| crystal | system | method | remark | thermochemical threshold energy at 0 K [eV] |
|---|---|---|---|---|
| gas-phase dissociative ionization e⁻ + In(CH2Ph)Cl2 → InCl2 + CH2Ph⁺ + 2 e⁻ | - | B2GP-PLYP-D3(BJ)//ωB97X-D3(BJ) | not checked against measurements | 9.31 |
| the gas-phase ion-pair formation e⁻ + WOCl4(OMe2) → WOCl4⁻ + Me2O⁺ + e⁻ | - | PBE0-D3(BJ)//ωB97X-D3(BJ) | not checked against measurements | 6.67 |
| gas-phase dissociative ionization e⁻ + CuCp(C2Me2) → CuCp⁺ + MeC≡CMe + 2 e⁻ | C2Me2: 2-butyne | PBE0-D3(BJ)//ωB97X-D3(BJ) | not checked against measurements | 9.19 |
| gas-phase ion-pair formation e⁻ + ZrCl3(OtBu) → ZrCl3⁻ + OtBu⁺ (rearranged) + e⁻ | - | PBE0-D3(BJ)//ωB97X-D3(BJ) | not checked against measurements; a ground state's spin is unsure | 9.64 |
| NbI3 + I⁻ channel of DEA to gaseous NbI4 | - | r2SCAN-D4//ωB97X-D3(BJ) | not checked against measurements | -0.11 |
| ionizing collision of an electron with a free SnCl3I molecule producing SnCl2I + Cl⁺ + 2e | - | B2GP-PLYP-D3(BJ)//ωB97X-D3(BJ) | not checked against measurements | 16.31 |
| gas-phase dissociative electron attachment e⁻ + HfMe3 → HfMe2⁻ + CH3 | - | r2SCAN-D4//ωB97X-D3(BJ) | not checked against measurements | 2.69 |
| gas-phase dissociative ionization e⁻ + YMe2(OH) → YMe2⁺ + OH + 2 e⁻ | - | PBE0-D3(BJ)//ωB97X-D3(BJ) | not checked against measurements | 10.95 |
| electron-impact ion-pair formation from gas-phase SiCl(OH)3 yielding SiCl(OH)2⁺ and OH⁻ | - | B2GP-PLYP-D3(BJ)//ωB97X-D3(BJ) | not checked against measurements | 11.08 |
| gas-phase ion-pair formation e⁻ + IrCp(CO)(NCMe) → IrCp(CO)⁻ + MeCN⁺ + e⁻ | NCMe: acetonitrile | B2GP-PLYP-D3(BJ)//ωB97X-D3(BJ) | not checked against measurements | 12.17 |
| process PbF(g) + e⁻ → Pb(g) + F⁺(g) + 2e⁻ | - | ωB97M-V//ωB97X-D3(BJ) | not checked against measurements; an atom's spin-orbit lowering may be too small | 21.56 |
| gas-phase dissociative ionization e⁻ + YCl2(SMe) → YCl(SMe) + Cl⁺ + 2 e⁻ | - | r2SCAN-D4//ωB97X-D3(BJ) | not checked against measurements | 18.41 |